Simulation summary

According to r2SCAN meta-GGA, Ru substituting for Pd in delafossite PdCoO2 in R-3m (1 in 7) has a substitution energy of 0.91 eV.
According to DFT (PBEsol), the (10-11) surface of Ba2Au3 in R-3m (12.2 Å film) has a density of states within about 0.2 eV of the Fermi level of 0.585 states/eV per atom.
According to DFT-LDA, neutral interstitial bismuth in Cs4Ag2PBi in Amm2 (32-atom host supercell, chemical potentials taken from the elemental phases) (remark: doubtful: it includes the strain energy of another functional's geometry) has a formation energy of 0.52 eV.
According to HSE06 hybrid DFT, Mn2Ag13Bi6O18 in R3m (large pair separation) has a density of states within about 0.4 eV of the Fermi level of 0.001 states/eV per atom, a net spin moment of the cell of 7 μB and a largest spin moment on one atom of 4.090 μB.
At the HSE06 hybrid DFT level, the (001) face of ferrous pseudobrookite (FeTi2O5) (slab thickness = 10.0 Å) shows a magnetic moment of 0.50 μB per atom.
At the rSCAN level, In2BiSbO8 in Immm (remark: doubtful: it includes the strain energy of another functional's geometry) shows a formation energy of -1.56 eV per atom.
According to vdW-DF2, Sc6Sb2As3Te in C2/m has a density of states within about 0.4 eV of the Fermi level of 0.331 states/eV per atom.
At the r2SCAN meta-GGA level, GaAlP2 in C2 shows a lattice constant a of 5.467 Å, a lattice constant b of 16.39 Å and a lattice constant c of 5.468 Å.